With r²SCAN+U shifted to the HSE06 gap, we obtain for BaMnV2O8 [#12] a long-wavelength index of refraction of 2.09, a high-frequency dielectric constant ε∞ of 4.38, a n at 589 nm of 2.18, an optical birefringence (λ → ∞) of 0.050, a Δn at 589 nm of 0.046 and a νd of 17.
With r²SCAN+rVV10 shifted to the HSE06 gap, we obtain for Rb4Cu2BiSb [#38] a long-wavelength index of refraction of 2.60, a high-frequency dielectric constant ε∞ of 6.77, a n at 589 nm of 3.39, an optical birefringence (λ → ∞) of 0.350, a Δn at 589 nm of 0.626 and a photon energy at which the direct absorption coefficient reaches 1 μm⁻¹ of 2.05 eV.
Calculations on LiCrO3F [C2/m] with r²SCAN shifted to the HSE06 gap yield a long-wavelength index of refraction of 1.87, a high-frequency dielectric constant ε∞ of 3.48, a n at 589 nm of 1.93, an optical birefringence (λ → ∞) of 0.301, a Δn at 589 nm of 0.342 and a νd of 19.
Calculations on Hf2Rh2BiSb [#6] with r²SCAN shifted to the HSE06 gap yield a long-wavelength index of refraction of 3.94, a high-frequency dielectric constant ε∞ of 15.5, a n at 589 nm of 4.71, an optical birefringence (λ → ∞) of 0.002, a Δn at 589 nm of 0.030 and a photon energy at which the direct absorption coefficient reaches 1 μm⁻¹ of 1.41 eV.
Calculations on LiPbMoF6 [P-31c] with r²SCAN+U shifted to the HSE06 gap yield a long-wavelength index of refraction of 1.66, a high-frequency dielectric constant ε∞ of 2.76, a n at 589 nm of 1.69, an optical birefringence (λ → ∞) of 0.005, a Δn at 589 nm of 0.005 and a νd of 35.
Calculations on Cs2RuCl4F2 [#139] with r²SCAN+rVV10 shifted to the HSE06 gap yield a long-wavelength index of refraction of 1.76, a high-frequency dielectric constant ε∞ of 3.09, a n at 589 nm of 1.80, an optical birefringence (λ → ∞) of 0.115, a Δn at 589 nm of 0.137 and a photon energy at which the direct absorption coefficient reaches 1 μm⁻¹ of 3.53 eV.
With r²SCAN+U shifted to the HSE06 gap, we obtain for Ba2Mn2F11 [#145] a long-wavelength index of refraction of 1.63, a high-frequency dielectric constant ε∞ of 2.64, a n at 589 nm of 1.67, an optical birefringence (λ → ∞) of 0.013, a Δn at 589 nm of 0.021 and a νd of 11.
Calculations on FeMoF5 [#15] with r²SCAN+U shifted to the HSE06 gap yield a long-wavelength index of refraction of 1.56, a high-frequency dielectric constant ε∞ of 2.42, a n at 589 nm of 1.57, an optical birefringence (λ → ∞) of 0.029, a Δn at 589 nm of 0.033 and a νd of 45.